Simulation summary

Within DFT (r2SCAN), an O atom (bonded to 2 In, 1 Ga and 1 Zn; to 1 In, 1 Ga and 1 Zn without the defect; 3.32 Å from the defect) at an O vacancy holding one H (charge -1; as H on metal; the missing O was bonded to 2 In and 1 Zn; nearest metals Zn at 1.4 Å, Ga at 1.5 Å, In at 2.4 Å, Zn at 2.9 Å and Zn at 3.5 Å) in amorphous InGaZnO4 quenched at 3 K/ps (remark: such values missed their lab check; a learned potential made the glass; metals trap two of the electrons, and in HSE06 such forms are almost never as stable as charge +1; the sign means little, as η is near 1) is found to have an oxygen-17 quadrupolar coupling C_Q of 2.22 MHz and an EFG asymmetry parameter η of 0.97.
gaseous WI2 (name: tungsten diiodide) was studied in binary-encounter-Bethe (BEB) theory on Hartree-Fock orbitals with an ωB97M-V threshold (remark: not checked against measurements; Hartree-Fock's electronic state may differ from DFT's), where its 50 eV total electron ionisation (EI) cross-section equals 15.4 Å², its 70 eV total electron ionisation (EI) cross-section equals 15.2 Å², its 100 eV total electron ionisation (EI) cross-section equals 14.0 Å², its 200 eV total electron ionisation (EI) cross-section equals 10.4 Å², its 500 eV total electron ionisation (EI) cross-section equals 5.79 Å² and its 1000 eV total electron ionisation (EI) cross-section equals 3.44 Å².
A Cl atom (in Cl2Hf; bonded to Hf; accepting an H bond from O) of the adsorbed product of the step O-H* + O-HfCl3* → (O)2HfCl2* + HCl (earlier: HfCl4 binds at O-H and loses Cl as HCl) on hydroxylated α-Al2O3(0001) surface with 15.3 bridging OH groups per nm² (θ = 0.73 nm⁻²) was studied in PBEsol ΔSCF on r²SCAN+rVV10 geometries (remark: not checked against measurements; the product may have lower forms), where its Cl 2p3/2 core-level shift with respect to Hf-bound Cl in gaseous HfCl4 equals -3.33 eV.
The reaction SiH3Cl(g) → SiH2Cl* + H* (dissociative adsorption) at neighbouring atoms of two dimers in one row (bare Si and bare Si) on adsorbate-free Si(001)-(2×1) (2.36 nm² supercell) was studied in r²SCAN+rVV10 (remark: this method missed its lab check on barriers; the path was followed in a higher electronic state), where its activation barrier relative to the adsorbed state equals 0.36 eV, its E_TS relative to separated reactants equals -0.12 eV and its reverse reaction barrier equals 2.16 eV.
Within DFT (PBEsol), the band of the rock of CH3 bonded to C (mixed with the rock of CH3 bonded to N; the highest in wavenumber of 3 such; 3 modes per cell) at the reacting site before the step O-H* + O-Hf(NEtMe)3* → (O)2Hf(NEtMe)2* + HNEtMe (earlier: Hf(NEtMe)4 binds at O-H and loses NEtMe as HNEtMe) on amorphous SiO2 with 4.1 OH/nm² (1.5 nm² surface cell) (remark: not checked against measurements; one small patch, and a learned potential made the glass; rough, from few k-points) is found to have an in-plane IR intensity per cell (x + y) of 11 km/mol.
hexafluorobutadiene adsorbed on fluorinated monoclinic HfO2(001), with 7.6 bridging F per nm² (coverage 0.95 × 10¹⁴ cm⁻², molecular state) was studied in RPBE-D3//r²SCAN+rVV10 (remark: not checked against measurements; one of several forms of this termination; the surface is metastable, as it has a lower form; at best metastable, as a reacted form is lower in r2SCAN+rVV10), where its adsorption energy, negative when adsorption is favourable equals 0.30 eV.
the dissociation of SeCl4 into SeCl3 and Cl in the gas phase was studied in r²SCAN-D4//ωB97X-D3(BJ) (remark: not checked against measurements), where its dissociation energy at 0 K equals 1.88 eV.
Within DFT (r2SCAN), the (43-72) twin boundary in Mg-type Ru (remark: not checked against measurements) is found to have a work of separation relative to the crystal's relaxed free surfaces of 5.01 J m⁻² and a work of separation of the perfect crystal along the grain boundary planes of 7.12 J m⁻².
Within RPBE//rev-vdW-DF2, CH2NCH2* dissociation into CH2N* and CH2* on the Hf/N-terminated HfN(100) surface (remark: not checked against measurements; the program warned about an electronic state) is found to have an energy of reaction with all species adsorbed separately of 0.10 eV.
Within optB88-vdW//rev-vdW-DF2, the reaction SiH3OC(CH3)(CHC(CH3)(O))* → acac* + SiH3* on Rh(211) (acac: acetylacetonate) (remark: not checked against measurements; a lower, chelated state may have been missed; a bond is so stretched that an adsorbate may be little more than its pieces) is found to have an energy of reaction with all species adsorbed separately of -1.44 eV.
Co replacing Si in 4H-SiC (at a hexagonal (h) Si lattice site, total spin moment 1 μB in the 0 charge state and 2 μB in the -1 charge state, a metastable rather than ground state in the -1 charge state) was studied in hybrid DFT (HSE06) (remark: such barriers missed their lab check, and real ones can be far lower), where its E_b (Marcus), electron capture, q = 0 equals 1.71 eV and its hole capture barrier from Marcus theory (initial charge state -1) equals 0.65 eV.
a free-standing (-111) film of 5 cation layers cut from monoclinic (P21/c) Hf0.5Zr0.5O2 (Hf and Zr in alternate planes, 2×1 cell, bare) was studied in one-shot HSE06 on r²SCAN+rVV10 orbitals and geometries (remark: this method missed its lab check; the k-mesh can miss a band edge), where its ionisation energy from the bulk band edge (mean of both faces) equals 7.94 eV.
gaseous RuMe(CO) (name: carbonyl(methyl)ruthenium) was studied in r²SCAN-D4//ωB97X-D3(BJ) (remark: not checked against measurements; a ground state's spin is unsure), where its electron affinity E(optimized neutral) − E(optimized anion) equals 1.15 eV and its anion vertical electron detachment energy (VEDE) equals 1.99 eV.
The reaction ZrH* + 3 F* → Zr vacancy + ZrHF3(g) at a top Zr atom (originally bonded to 6 F) on β-ZrF4 (100) surface (1.54 nm² supercell) was studied in RPBE//r²SCAN+rVV10 (remark: not checked against measurements), where its energy cost of releasing the etch product from the surface into the gas phase equals 0.79 eV.
Ta(CH3CH(CH2)CH3)F4 adsorbed on Al-terminated Al3Ta(110) was studied in r²SCAN+rVV10//rev-vdW-DF2 (remark: the same calculation in rev-vdW-DF2 missed its lab check), where its ΔE_form (ref. Ta(s), CH4(g), HF(g), H2(g)) equals -4.08 eV.
Within B2GP-PLYP-D3(BJ)//ωB97X-D3(BJ), the gas-phase dissociative ionization e⁻ + Ir(C5Me5)(C2H4)2 → Ir(C5Me5)(C2H4) + C2H4⁺ + 2 e⁻ (remark: not checked against measurements) is found to have a minimum energy thermochemically required for the reaction at 0 K of 12.47 eV.